compound, symmetry, system, method, remark, result
alpha-quartz SiO2, P3221, "Al on Si's site next to interstitial F, charge -1, spin 1/2, about C1 symmetry, nucleus: Si with 4 O at 1.59 to 1.62 Å, 3.14 Å from the atom with the most spin", DD-PBE0 on HSE06 geometries, the isotropic part lacks core polarization, isotropic hyperfine interaction with the ²⁹Si nucleus 0.46 MHz; silicon-29 dipolar hyperfine coupling constant (A∥ − A_iso)/2 -0.48 MHz
inward diffusion of N at the Al-terminated θ-CuAl2(001) surface, -, "1.4 N atoms/nm², from its most stable site on the surface to that up to 2.15 Å deep", rev-vdW-DF2 + harmonic transition-state theory, not checked against measurements, "log₁₀ k (T = 200 °C, k in s⁻¹) -2.5; log₁₀ k (T = 300 °C, k in s⁻¹) 0.2; log₁₀ k (T = 400 °C, k in s⁻¹) 2.1"